We ran DFT-PBEsol on V3HfP2 in I4mm (+0.75% biaxial strain in the (110) plane) (remark: without LO-TO splitting) and found that its highest phonon wavenumber at q = 0 (without LO–TO splitting) is 414 cm-1. When Ag2ZnSiO4 in I-4 is calculated with DFT-PBEsol (remark: without LO-TO splitting), the highest phonon wavenumber at q = 0 (without LO–TO splitting) is 859 cm-1. When Zn2Be3Se5 in R3m is calculated with DFT (r2SCAN) (remark: without LO-TO splitting), the highest phonon wavenumber at q = 0 (without LO–TO splitting) is 557 cm-1. We ran CHGNet 0.3.0 (machine-learned potential) on PdNiPt8 in P4/m (-0.8% biaxial strain in the (001) plane) (remark: without LO-TO splitting) and found that its highest phonon wavenumber at q = 0 (without LO–TO splitting) is 147 cm-1. When Cu2Pt3 in R-3m (at 8 GPa) is calculated with DFT (r2SCAN) (remark: without LO-TO splitting), the highest phonon wavenumber at q = 0 (without LO–TO splitting) is 261 cm-1. When Zn3CdSe3Te in Cm (-1.5% uniaxial strain along [001]) is calculated with Stillinger-Weber (force field) (remark: without LO-TO splitting), the highest phonon wavenumber at q = 0 (without LO–TO splitting) is 320 cm-1. When NiHg in Pm-3m (-2.25% biaxial strain in the (001) plane, other dimensions held) is calculated with hybrid DFT (HSE06) (remark: without LO-TO splitting), the highest phonon wavenumber at q = 0 (without LO–TO splitting) is 203 cm-1. We ran PET-OMAD-S (machine-learned potential) on Al2In3P2Sb3 in R3m (remark: without LO-TO splitting) and found that its highest phonon wavenumber at q = 0 (without LO–TO splitting) is 340 cm-1. When IrCdNaH6 in F-43m (at 2.5 GPa) is calculated with HISS+SOC (remark: without LO-TO splitting), the highest phonon wavenumber at q = 0 (without LO–TO splitting) is 2200 cm-1. When Hf3Sn in P63/mmc is calculated with hybrid DFT (HSE06) (remark: without LO-TO splitting), the highest phonon wavenumber at q = 0 (without LO–TO splitting) is 160 cm-1. When ZrCl3Br in Pmn2_1 (on the lattice of SnCl3Br) is calculated with r2SCAN+D3(BJ) (remark: without LO-TO splitting), the highest phonon wavenumber at q = 0 (without LO–TO splitting) is 418 cm-1. When Ge2SSeTe2 in Pm is calculated with rVV10 (remark: without LO-TO splitting), the highest phonon wavenumber at q = 0 (without LO–TO splitting) is 266 cm-1.